Simulation summary

Calculations on the (11-20) surface of SrPtO3 (R-3) (11.1 Å film) with r2SCAN yield a computed bandgap energy of 0.92 eV.

Calculations on the (10$\bar{1}$0) surface of Mg$_{3}$La$_{3}$Ir$_{2}$Au (P$\bar{6}$2m) (film thickness 13.1 Å) with vdW-DF-cx yield a workfunction of 1.66 eV.

With HSE06, we obtain for the (110) surface of Ti$_{4}$TaAl$_{5}$ (P4/mmm) (film thickness 7.9 Å) a workfunction of 4.11 eV.

Calculations on the (100) surface of InB$_{4}$Sb$_{5}$ (Imm2) (film thickness 7.5 Å) with HSE06 yield a computed bandgap energy of 0.98 eV.

Calculations on the (11$\bar{2}$0) surface of TiHf$_{2}$NbC$_{4}$ (R3m) (film thickness 4.8 Å) with HSEsol yield a computed bandgap energy of 0.00 eV.

Calculations on a neutral O vacancy in SrCoSeO$_{6}$ (P312) (27-atom host supercell) with HSEsol yield a net spin magnetic moment per cell of 3 μ_B and a largest single-site spin moment (m$_{max}$) of 1.669 μ_B.

With r2SCAN, we obtain for a neutral Al vacancy (site 3 of 3) in La$_{2}$Au$_{3}$GaAl$_{4}$ (P$\bar{4}$m2) (30 atoms per supercell, pure elements as reference) (remark: doubtful) an E$_{form}$ of 1.65 eV.

Calculations on a Pt-for-Rh substitution in a sheet of RhAlCl$_{6}$ (substituted fraction x = 1/4) with r2SCAN yield a unit-cell edge length a of 6.011 Å, a thickness excluding van der Waals radii of 3.030 Å, an average bond length at the dopant site (6 nearest neighbors) of 2.427 Å and a per-atom area change ΔA/A$_{0}$ of 0.938 %.

Calculations on Ba$_{4}$Rh$_{2}$AgAuN$_{2}$ (I4/mmm) with PBEsol+DMFT yield a computed bandgap energy of 0.00 eV.

Calculations on the (10$\bar{1}$0) surface of Sc$_{6}$IrSb$_{2}$ (P$\bar{6}$2m) (film thickness 13.2 Å) with HSE06 (remark: doubtful: it includes the strain energy of another functional's geometry) yield an E$_{surf}$ of 0.95 J m-2.

Calculations on Pt substituting for Co (4-fold site) in FeCo6P4 (P-6m2) (1 in 18) with r2SCAN+rVV10 (remark: not the ground state; doubtful: it includes the strain energy of another functional's geometry) yield a substitutional energy of 0.64 eV.

Calculations on the (10$\bar{1}$0) surface of Ag$_{5}$Se (P$\bar{6}$2m) (film thickness 13.1 Å) with PBEsol (remark: doubtful) yield a density of states N(E) averaged over approximately E$_{F}$ ± 0.2 eV of 0.315 states/eV per atom.